Calculated properties

compound & space group & system & functional & remark & result & measured \\
\hline
monoclinic Nb$_2$W$_5$ & C2/m, monoclinic & -1% axial strain in the [100] direction & PBEsol & - & density of states within about 0.2 eV of the Fermi level 0.420 states/eV per atom; energy relative to the unstrained cell 1.611 meV/atom; uniaxial stress, positive in tension -3.211 GPa & - \\
Ti2TaNi2PdGe3 & Amm2 & - & vdW-DF & doubtful: the average over energy may be far from the value at the Fermi level itself, and can even change the other way & density of states within about 0.2 eV of the Fermi level 0.599 states/eV per atom & - \\
rhombohedral NiPd & R-3m, rhombohedral & - & WC & - & density of states within about 0.2 eV of the Fermi level 1.614 states/eV per atom; mean Fermi velocity 2.549 10⁵ m/s; spin polarisation near the Fermi level -66.85 %; largest spin moment on one atom 0.817 μB & - \\
hexagonal PdCu$_3$InBi & P-6m2, hexagonal & - & LAK & - & density of states within about 0.2 eV of the Fermi level 0.321 states/eV per atom & - \\
tetragonal Zr$_2$Tl$_3$Al$_3$ & P-4m2, tetragonal & - & LDA & - & density of states within about 0.2 eV of the Fermi level 0.498 states/eV per atom & - \\
orthorhombic HfTi$_3$Si$_2$Ge$_2$ & Pmm2, orthorhombic & - & PBE & - & density of states within about 0.2 eV of the Fermi level 0.524 states/eV per atom & - \\
orthorhombic CoNi$_2$Si$_6$ & Immm, orthorhombic & - & optB86b-vdW & - & density of states within about 0.2 eV of the Fermi level 0.163 states/eV per atom & - \\
platinum & - & - & PBE & - & density of states within about 0.2 eV of the Fermi level 1.893 states/eV per atom; mean Fermi velocity 4.151 10⁵ m/s; Drude plasma energy (mean over directions) 8.492 eV; resistivity times mean free path, ρλ (mean over directions) 3.564 10⁻¹⁶ Ω m² & plasma energy = 5.1 eV \\